Calculated properties

Sc₃RuLiAg (I4/mmm) by PET-OMat-S (machine-learned potential) → bulk modulus 68 GPa